DFT results

HSEsol run on CsCdBr3 [No. 63] finished: magnetic moment = 0.00 μB/atom
PBE run on LiC [No. 71] finished: magnetic moment = 0.00 μB/atom
HSE06 run on CsAlTe2 [I4/mcm] finished: magnetic moment = 0.00 μB/atom
r2SCAN+rVV10 run on RbSbSe2 [No. 14] finished: magnetic moment = 0.00 μB/atom
r2SCAN run on MgCoRh2 [No. 225] finished: magnetic moment = 0.95 μB/atom
r2SCAN+rVV10 run on LuYCl6 [C2] finished: magnetic moment = 0.00 μB/atom
r2SCAN+U+rVV10 run on MgMn3NCl5 [No. 2] finished: magnetic moment = 0.00 μB/atom
r2SCAN run on LiAuF4 [No. 84] finished: magnetic moment = 0.00 μB/atom
r2SCAN run on CaZnSbF [No. 129] finished: magnetic moment = 0.00 μB/atom
r2SCAN run on ε-Cu3Sn [No. 59] finished: magnetic moment = 0.00 μB/atom
r2SCAN run on BaIr3As2 [No. 191] finished: magnetic moment = 0.00 μB/atom
r2SCAN+rVV10 run on PON [P-1] finished: magnetic moment = 0.00 μB/atom
PBE run on Cs6TlTe2 [No. 71] finished: magnetic moment = 0.00 μB/atom
r2SCAN+rVV10 run on PbMnI4 [No. 166] finished: magnetic moment = 0.83 μB/atom
r2SCAN+U run on liebenbergite (Ni2SiO4) (remark: the magnetic order is undecided) finished: magnetic moment = 0.29 μB/atom
r2SCANh run on In3Hf4Ta3O20 [No. 4] finished: magnetic moment = 0.00 μB/atom